Simulation summary

InCu$_4$Ag (F-43m); HSEsol; density of states within about 0.4 eV of the Fermi energy 0.281 states/eV per atom
NbLi$_2$O$_3$ (C2/m), (010)-oriented surface, film 13.2 angstroms in thickness; HSE06; avg. NN distance r$_{NN}$ 1.960 Å; slab thickness between the outermost nuclei 11.93 Å; smallest interatomic separation 1.870 Å
Zr$_3$HfC$_4$ (R-3m), $\mathrm{N_{C}}$ defect (next to 6 Zr), 1 out of 16; PBEsol; density of states within about 0.4 eV of the Fermi energy 0.160 states/eV per atom
Ru$_2$Mo$_3$Nb$_4$ (P-3m1); r2SCAN; E$_{form}$ -0.19 eV per atom
In$_3$Pd$_2$Ca$_3$Ge (P-62m), (10-10)-oriented surface, film 6.6 angstroms in thickness; HSE06 (remark: doubtful: it includes the strain energy of another functional's geometry); γ$_{surf}$ 0.85 J/m²
VNb$_4$TaC$_3$ (P1); r2SCAN; density of states within about 0.4 eV of the Fermi energy 0.410 states/eV per atom
Co$_5$V$_4$Sb$_5$ (I-4), $\mathrm{Mo_{V}}$ defect, 1 out of 8; LDA (remark: doubtful: it includes the strain energy of another functional's geometry); substitution energy E$_{sub}$ 0.84 eV
AlSc$_4$YN$_6$ (Pmmm), $\mathrm{In_{Sc}}$ defect (site 1 of 2), 1 out of 8; sX-LDA; calculated maximum gap around the Fermi energy 1.276 eV; calculated gap between the highest occupied and lowest unoccupied levels 1.276 eV